Task: estimate the r2SCAN meta-GGA result for an O atom (bonded to 2 Ga and 2 Zn; 3.28 Å from the defect) at an O vacancy (charge 0; the missing O was bonded to 1 Ga and 3 Zn; nearest metals Ga at 1.6 Å, Zn at 1.7 Å, Zn at 2.5 Å, Zn at 2.6 Å and Zn at 3.7 Å) in low-density non-crystalline InGaZnO<sub>4</sub> (mass density 5.24 g/cm³) (remark: such values missed their lab check; a learned potential made the glass).
Answer: quadrupole coupling C_Q of ¹⁷O 3.04 MHz and field-gradient asymmetry η 0.41

Task: estimate the LAK on r2SCAN geometries result for an H on metal at an O vacancy holding one H (charge -1; with two electrons trapped on metals) in In-Ga-Zn oxide (amorphous, 5:1:6 metal atomic ratio) (remark: such values missed their lab check, which had only other elements; a learned potential made the glass; most sites may ionize in a larger cell; some sites aren't minima in HSE06; some sites include a lasting rearrangement of the glass; most sites are probably less stable than at charge +1).
Answer: size of the quadrupole coupling C_Q of ²H (mean over 12 sites) 0.065 MHz, size of the quadrupole coupling C_Q of ²H (lowest of 12 sites) 0.038 MHz, size of the quadrupole coupling C_Q of ²H (highest of 12 sites) 0.098 MHz and scatter (1σ) of the size of the quadrupole coupling C_Q of ²H (over 12 sites) 0.018 MHz

Q: What does transition-state theory on rev-vdW-DF2//r2SCAN+rVV10 give for the reaction OH* + Hacac → acac* + H2O (Hacac = acetylacetone (enol)) on a-Al<sub>2</sub>O<sub>3</sub> slab with 7.2 surface OH per nm² (lateral cell area 1.11 nm², under 10 Pa of gas) (remark: not checked against measurements; one patch of a glass that a learned potential made; other bonds change too; the slab has a lower form)?
A: The Arrhenius activation energy of desorption of the gaseous product (250 °C) is 0.66 eV and the log10 of the rate constant of desorption of the gaseous product in s⁻¹ (250 °C) is 10.2.

Q: What does DFT (PBEsol) give for S on Si's site next to a vacancy of Si in 4H-SiC (P63mc) (in the lowest form on its migration path) (remark: a rival form or path lies close; not checked against measurements)?
A: The lowest principal value of the elastic dipole (positive if it expands the crystal) (charge -2, Fermi level at the valence band top) is -10.1 eV, the middle principal value of the elastic dipole (positive if it expands the crystal) (charge -2, Fermi level at the valence band top) is -3.0 eV and the highest principal value of the elastic dipole (positive if it expands the crystal) (charge -2, Fermi level at the valence band top) is 3.6 eV.

Q: What does DFT (PBEsol) give for randomly placed H atoms on C sites in TiC (Fm-3m) (5.8 per 100 lattice sites, or 12% of the C sites)?
A: The shortest distance from H to the nearest H is 2.90 Å, the shortest distance from H to the nearest C is 2.90 Å, the shortest distance from H to the nearest Ti is 2.05 Å, the shortest distance from C to the nearest C is 2.98 Å, the shortest distance from C to the nearest Ti is 2.02 Å and the shortest distance from Ti to the nearest Ti is 2.86 Å.

Task: estimate the r2SCAN ΔSCF on r2SCAN+rVV10 geometries result for a surface Mo atom (bonded to 10 Mo, and to Cl of the adsorbate; level with the adsorbate-free surface's top heavy atom; one of 3 alike) beside adsorbed atomic Cl on bare Mo(110) (coverage 0.89 per nm²).
Answer: core-level Mo 3d5/2 binding energy (from the Fermi level, calibrated to one measured line) 227.74 eV, core-level Mo 3d5/2 binding-energy shift (relative to the substrate's own line) -0.15 eV, initial-state part of the Mo 3d5/2 shift (relative to the substrate's own line) 0.02 eV and final-state (screening) part of the Mo 3d5/2 shift (relative to the substrate's own line) -0.17 eV

Task: estimate the r2SCAN+rVV10 result for the reaction Si-O + H2S → Si-SH + H-O of one molecule with one Si-O bond in OSG network (SiCOH) of composition Si<sub>27</sub>C<sub>18</sub>O<sub>45</sub>H<sub>54</sub> with 1.5 silicon atoms per CH3 group (one bond chosen as representative, 1.62 Å long, coordination 3 O + 1 C at the attacked Si and 2 Si at the leaving O, angle at that O 150°) (remark: this method missed its lab check on reaction energies; the glass is a bond-switching model).
Answer: reaction energy (from the free gas and the empty glass, negative if favourable) 0.90 eV

Q: What does r2SCAN+rVV10 give for a C atom (in C11H13Hf; bonded to H, 2 C and Hf; one of 10 alike) of reacted HfCp2Me2 (split into C11H13Hf (on O) and CH3 (on Si)) on dehydrated a-SiO<sub>2</sub> (strained, exposed Si sites, 1.4 free OH nm⁻²) (adsorption density 0.69 nm⁻²) (remark: one small patch, and a learned potential made the glass; the surface is metastable, as it has a lower form; other products may be lower)?
A: The bond length C-H is 1.08 Å, the shortest bond length C-C is 1.41 Å, the longest bond length C-C is 1.42 Å, the bond length C-Hf is 2.52 Å and the height above the adsorbate-free surface's top heavy atom is 3.7 Å.

Q: What does rev-vdW-DF2 give for a single Cu adatom on monolayer WS2 (unreacted with the surface) (remark: the same calculation in r2SCAN+rVV10 missed its lab check)?
A: The binding energy against the free atom (positive if bound) is 1.12 eV.

Q: What does DFT (PBEsol) give for the Ti site occupied by Al in a stack of amorphous Ta<sub>2</sub>O<sub>5</sub> between two TiN(001) contacts with an extra 5.2 O per nm² (interface 1, first electrode layer from the oxide, 5 nitrogen and 1 oxygen neighbours, N = 8.6×10¹³ cm⁻²) (remark: one site in one model)?
A: The Bader charge of the Al atom is 2.47 e.

Task: estimate the RPBE on rescaled r2SCAN geometries result for mode I cleavage on (211) in cubic Ir (iridium) (Fm-3m) (bulk interplanar distance at the cut d = 0.78 Å) (remark: not checked against measurements).
Answer: relaxed work of separation (both faces together, in the 1×1 cell) 4.99 J/m², rigid work of separation (both faces together, unrelaxed) 5.28 J/m² and peak traction (in rigid separation, estimated at r2SCAN's peak opening) 36.2 GPa

Task: estimate the transition-state theory on PBE0-D3(BJ) result for the gas-phase reaction InCl2(NMe2) → InHCl2 + MeN=CH2 (remark: not checked against measurements).
Answer: log10 of the high-pressure rate constant in s⁻¹ (200 °C) -4.7, log10 of the high-pressure rate constant in s⁻¹ (300 °C) -1.5 and log10 of the high-pressure rate constant in s⁻¹ (400 °C) 0.8